r²SCAN gives the silver bismuth gallium oxide Ag<sub>2</sub>BiGaO<sub>4</sub> (space group P-3m1) an electron effective mass of 0.39 m₀.